Calculated properties

[r2SCAN meta-GGA] Ba4AlSi3 (Amm2): mass density = 4.12 g/cc, signed distance to the hull of all other phases (positive above) = 20 meV per atom, atomisation energy per atom = 3.68 eV atom⁻¹, density of states at the Fermi level = 0.43 per eV per atom
[r2SCAN meta-GGA] KPdSn (P21/m): mass density = 4.94 g/cc, signed distance to the hull of all other phases (positive above) = -27 meV per atom, atomisation energy per atom = 3.18 eV atom⁻¹, density of states at the Fermi level = 0.21 per eV per atom
[r2SCAN meta-GGA] ScBeB (P63/mmc): mass density = 3.09 g/cc, signed distance to the hull of all other phases (positive above) = 135 meV per atom, atomisation energy per atom = 5.07 eV atom⁻¹, density of states at the Fermi level = 0.38 per eV per atom
[r2SCAN meta-GGA] ZnBeBr4 (I-4): mass density = 3.90 g/cc, signed distance to the hull of all other phases (positive above) = 4 meV per atom, atomisation energy per atom = 2.86 eV atom⁻¹